Simulation summary

An Ag–Zn defect pair (Ag<sub>Zn</sub>–Zn<sub>i</sub>) in zinc oxide (ZnO) (charge +1, atom: Ag with 5 O at 2.12 to 2.59 Å and 5 Zn at 2.40 to 2.66 Å, part of the defect) was studied in HSE06 ΔSCF on r2SCAN geometries (remark: such values missed their lab check, which had only other elements), where its Ag 3d core-level binding energy shift relative to substitutional Ag on the Zn site in charge state -1 equals 2.46 eV.